{"compound": "Ruddlesden-Popper Sr5Hf4O13", "system": "stress-free, space group Cmc21, the ideal Ruddlesden-Popper cell's axes a ≤ b", "method": "r2SCAN+rVV10", "remark": "not checked against measurements", "average bond angle at anions shared by neighboring octahedra [°]": 158.5}
{"compound": "perovskite CaTiO3 with 2 Bi for Ca and 2 Sc for Ti in 8 formula units", "system": "one quasi-random cell, stress-free, space group P1, pseudocubic axes a ≤ b ≤ c", "method": "GGA-PBEsol", "remark": "not checked against measurements; the perovskite cell's tilts and polarity may come from its cation order", "average bond angle at anions shared by neighboring octahedra [°]": 151.7, "max(abs(α − 90°), abs(β − 90°), abs(γ − 90°)) [°]": 1.2}
{"compound": "perovskite cell of 8 SrTiO3 units with co-substitution of 6 Sr by Ca and 6 Ti by Zr", "system": "stress-free P1 structure, one SQS configuration, axes of the pseudocubic cell with a ≤ b ≤ c", "method": "GGA-PBEsol", "remark": "not checked against measurements; the perovskite cell's tilts and polarity may come from its cation order", "average bond angle at anions shared by neighboring octahedra [°]": 149.1, "max(abs(α − 90°), abs(β − 90°), abs(γ − 90°)) [°]": 1.4}
{"compound": "(Bi, Li) co-doped CaTiO3 perovskite (1 Bi and 1 Li on Ca sites per 8 f.u.)", "system": "cell relaxed to zero stress, most favorable configuration found, in space group Pm, pseudocubic coordinate system with a ≤ b ≤ c", "method": "DFT-LDA", "remark": "not checked against measurements; the perovskite cell's tilts and polarity may come from its cation order", "average bond angle at anions shared by neighboring octahedra [°]": 152.1, "max(abs(α − 90°), abs(β − 90°), abs(γ − 90°)) [°]": 1.4}